Calculated properties

According to LAK on r2SCAN geometries, an O atom (neighbours Zn at 1.86 Å (which has 4 O), Zn at 1.90 Å (4 O), Zn at 1.92 Å (4 O); 3.65 Å from the defect) at interstitial H (charge -1; as H on metal; nearest metals Zn at 1.7 Å, Zn at 1.7 Å, Zn at 2.5 Å, Zn at 2.7 Å and Zn at 2.8 Å) in amorphous In-Zn oxide (In:Zn = 1:3) (remark: such values missed their lab check; a learned potential made the glass; usually not the lowest form at this charge) has a quadrupole coupling C_Q of ¹⁷O of 4.56 MHz and a field-gradient asymmetry η of 0.24.

At the r2SCAN+rVV10 level, Hf0.5Zr0.5O2 (polar orthorhombic Pca2₁) doped with Be on 3.12% of the cation sublattice and charge-balanced by vacancies on 1.56% of O sites ((111) film, ε_xx = ε_yy = -2%, single SQS cell (Zr16Hf15BeO63)) shows a mean Bader charge of Be of 1.77 e, a mean Bader charge of Hf of 2.72 e, a mean Bader charge of Zr of 2.68 e and a mean Bader charge of O of -1.36 e.

According to r²SCAN, F substituting for C in 4H-silicon carbide (polytype 4H, defect charge +3, C position with 4-fold Si coordination at 1.88-1.90 Å) has a Bader charge of Si (one atom 1.9 Å from the defect's centre) of 2.79 e, a Bader charge of Si (mean over 3 atoms 2.3 Å from the defect's centre) of 2.67 e, a Bader charge of C (mean over 3 atoms 2.9 Å from the defect's centre) of -2.73 e, a Bader charge of C (mean over 5 atoms 3.1 Å from the defect's centre) of -2.72 e and a Bader charge of C (mean over 4 atoms 3.2 Å from the defect's centre) of -2.71 e.

At the LAK on r2SCAN geometries level, an In atom (neighbours O at 2.13, 2.17, 2.18, 2.26, 2.26 and 2.38 Å; nearest metal Ga at 3.31 Å; 4.84 Å from the defect) at an O vacancy holding one H (charge 0; as H on metal; the missing O was bonded to 1 In and 2 Ga; nearest metals Ga at 1.6 Å, Ga at 1.7 Å, In at 2.9 Å, Ga at 3.1 Å and Ga at 3.2 Å) in amorphous In-Ga oxide (In:Ga = 1:2) (remark: not checked against measurements; a learned potential made the glass; the isotropic part lacks core polarization; this form is never the stable one in HSE06) shows an isotropic ¹¹⁵In hyperfine coupling of 87.0 MHz, a principal ¹¹⁵In hyperfine value (smallest in size) of 83.0 MHz, a principal ¹¹⁵In hyperfine value (middle in size) of 83.0 MHz and a principal ¹¹⁵In hyperfine value (largest in size) of 93.0 MHz.

According to HISS, near-interface V_O, SiO2 on the polar faces of GaN (Ga-face (0001) GaN/a-SiO2 interface 1, site 0.7 Å into the SiO2, bonded to 2 Ga + 1 Si) (remark: one site in one model; includes a wider rearrangement of the stack; the same calculation in HSE06 missed its lab check) has an effective correlation energy U (charge -1) of 0.50 eV.

At the dielectric-dependent range-separated hybrid r2SCAN level, an Ti atom at an interstitial site inside a suspended 1T-PtSe2 monolayer (remark: such values missed their lab check) shows a transition level above valence band (+2/+1) of -0.20 eV, a transition level below conduction band (+2/+1) of 2.67 eV, a transition level relative to the vacuum level (+2/+1) of -6.64 eV, a transition level above valence band (+1/0) of 0.75 eV, a transition level below conduction band (+1/0) of 1.72 eV and a transition level relative to the vacuum level (+1/0) of -5.69 eV.

At the ωB97M-V//ωB97X-D3(BJ) level, gaseous NbO2F (name: fluorodioxoniobium) shows a change in the cation's energy on relaxing from the neutral's geometry of -0.38 eV and a change in the anion's energy on relaxing from the neutral's geometry of -0.14 eV.

According to r2SCAN with semicore states, an O atom (bonded to 2 Ga and 1 Zn at 1.85 to 1.95 Å) in amorphous In-Ga-Zn-O (In:Ga:Zn = 1:2:1) (quenched, defect-free, sample ID 3) (remark: such values missed their lab check; a learned potential made the glass) has a quadrupole coupling C_Q of ¹⁷O of 5.11 MHz.

At the HSE level, La substituting for In in indium phosphide (charge-neutral) (remark: from a small supercell, whose images affect the defect strongly) shows a distance from La to P (the 4 nearest P) of 2.79 Å and a stretching force constant between La and P (the 4 nearest P) of 6.1 eV/Å².

At the r2SCAN with semicore states level, an O atom (bonded to 1 Ga and 2 Zn at 1.79 to 1.95 Å) in a-InGaZnO4 (cooling rate 3 K/ps) (quenched, defect-free, sample ID 5) (remark: such values missed their lab check; a learned potential made the glass) shows a quadrupole coupling C_Q of ¹⁷O of 4.78 MHz.

At the LAK on r2SCAN geometries level, a Ga atom (neighbours O at 1.82, 1.89 and 1.93 Å; H at 1.56 Å; nearest metal Ga at 2.88 Å; 1.56 Å from the defect) at an O vacancy holding one H (charge +1; as H on metal; the missing O was bonded to 2 In and 2 Ga; nearest metals In at 2.2 Å, Ga at 2.4 Å, Ga at 2.4 Å, In at 2.8 Å and Ga at 3.4 Å) in amorphous In-Ga mixed oxide with a molar In-to-Ga ratio of 1:1 (remark: such values missed their lab check; a learned potential made the glass) shows a quadrupole coupling C_Q of ⁷¹Ga of 26.3 MHz and a field-gradient asymmetry η of 0.86.

At the PBEsol (partly with r2SCAN force constants) + T-matrix and Boltzmann transport level, Ag substituting for Al in aluminum nitride (1×10²⁰ cm⁻³ of defects in the -2 charge state, neglecting phonon-carrier scattering) (remark: the same calculation in r2SCAN missed its lab check on dopants that give free carriers; from a small supercell, whose images affect the defect strongly) shows a mean phonon-defect scattering rate from the mass change alone (2 THz) of 1.7 ns⁻¹, a mean phonon-defect scattering rate from the mass change alone (3 THz) of 15 ns⁻¹, a mean phonon-defect scattering rate from the mass change alone (4 THz) of 130 ns⁻¹, a mean phonon-defect scattering rate from the mass change alone (6 THz) of 120 ns⁻¹, a mean phonon-defect scattering rate from the mass change alone (8 THz) of 65 ns⁻¹ and a mean phonon-defect scattering rate from the mass change alone (12 THz) of 63 ns⁻¹.

At the rev-vdW-DF2 level, BBB adsorbed on Ni-terminated δ-Ni2Si(100) (axes b < a < c) shows a shortest bond from adsorbate B to surface Ni of 2.07 Å, a shortest bond from adsorbate B to surface Si of 2.11 Å and a B-B bond length within the adsorbate of 1.61 Å.

According to r²SCAN, Y,Gd-codoped t-Hf0.5Zr0.5O2 (P42/nmc) with 6.25% Y and 6.25% Gd on the cation sublattice and 3.12% of O sites vacant for charge compensation (zero external stress, random alloy modelled by one Hf14Zr14Y2Gd2O62 SQS) (remark: not checked against measurements; the tetragonal cell is distorted, and is tetragonal only on average; nearer to cubic than to tetragonal) has a mean optical permittivity of 4.79.

At the optB88-vdW//rev-vdW-DF2 level, the reaction MoO2F2* → MoOF2* + O* on Mo(110) precovered with 23.2 B per nm² (1.12 nm² cell) (remark: the same calculation in rev-vdW-DF2 missed its lab check on clean surfaces' barriers; the clean surface was searched harder than the layer) shows an energy of the transition state less that on the clean surface, both relative to the gas of 2.69 eV.

At the r2SCAN+rVV10 level, the reaction MoOF4 → MoOF3* + F* at a full inhibitor layer of acetic acid (bound by AcOH + NH2* → C2H3O2* + NH3; 4.3 per nm²) on a-Si3N4 surface bearing 4.3 NH2 groups and 4.3 NH groups per nm² (1.16 nm² supercell) (remark: not checked against measurements; its edge-sharing tetrahedra may be unusually reactive; one patch of a glass that a learned potential made; other bonds change too; the slab has a lower form) shows a reaction energy (from the separated reactants to the adsorbed products) of -1.49 eV.